DFT results

r²SCAN+rVV10 run on adsorbed W(CO)6 on Si(111):H with every surface Si site bearing one H, undissociated, 0.87 molecules/nm² finished: shortest nonbonded distance from adsorbate W to surface H = 3.71 Å
r²SCAN+rVV10 run on WF6 adsorbed on H-terminated 4H-SiC(0001), with one H on each top Si atom, undissociated, 1.02 molecules/nm² finished: shortest nonbonded distance from adsorbate W to surface H = 3.70 Å, largest change in W-F bond length on adsorption = 0.001 Å